Simulation summary

| crystal | space group | system | method | closest Br-Al contact [Å] | closest Br-Pt contact [Å] | distance from Br to the nearest ideal Al lattice site (vacant) [Å] | Br hop length [Å] |
|---|---|---|---|---|---|---|---|
| PtAl2 | Fm-3m | Br migration by the interstitial mechanism, at rest Br takes a site of Pt and pushes that atom out, at the highest saddle for diffusion in three dimensions, Br next to 6 Al and 2 Pt, host Al displaced off the lattice sites | DFT-r2SCAN | 2.43 | 2.57 | 1.64 | 2.61 |